RPBE on r2SCAN+rVV10 geometries predicts that a RuAl(110)/FE-Hf$_{0.5}$Zr$_{0.5}$O$_2$(001) (Pca2_1)/RuAl(110) junction at zero bias (short circuit) (8 cation planes thick, ordered alloy, CsCl-type RuAl strained to fit the film, abrupt single-domain model, polarization counted from cubic fluorite, with 1/2 H added for each outermost cation at its top interface) (remark: not checked against measurements; such voltages were far off in lab checks, mostly with the wrong sign) has a built-in voltage (top electron barrier minus bottom, at zero displacement field) of 0.03 V.
TASK on r2SCAN+rVV10 geometries gives an MFM capacitor at V = 0 (film: Pca21 ZrO$_2$ (001), both electrodes: TiN (111) with Ti termination) (8 cation planes thick, rock-salt TiN strained to fit the film, abrupt single-domain model, polarization counted from cubic fluorite, with 1/2 O removed and 1/2 N added for each outermost cation at its top interface) (remark: not checked against measurements; a band edge is near the Fermi level in r2SCAN+rVV10, so carriers may spill into the film; electrons in the film probably pin an interface's barrier; such voltages were far off in lab checks, mostly with the wrong sign) a built-in voltage (top electron barrier minus bottom, at zero displacement field) of 0.02 V.
r2SCAN+rVV10 gives the Ru/o-HfO$_2$/Ru stack in short circuit ((111)-oriented Pca2_1 film, (0001)-oriented metal) (6 cation planes thick, hcp Ru strained to fit the film, abrupt single-domain model, polarization counted from cubic fluorite, with 1/2 N added for each outermost cation at its top interface) (remark: not checked against measurements; such voltages were far off in lab checks, mostly with the wrong sign) a built-in voltage (top electron barrier minus bottom, at zero displacement field) of 0.25 V.
TASK on r2SCAN+rVV10 geometries gives an MFM capacitor at V = 0 (film: Pca21 Hf$_{0.5}$Zr$_{0.5}$O$_2$ (001), both electrodes: TaN (111) with Ta termination) (8 cation planes thick, ordered alloy, rock-salt TaN strained to fit the film, abrupt single-domain model, polarization counted from cubic fluorite, with 1/2 N added for each outermost cation at its top interface) (remark: not checked against measurements; an electrode reconstructed; such voltages were far off in lab checks, mostly with the wrong sign) a built-in voltage (top electron barrier minus bottom, at zero displacement field) of -0.40 V.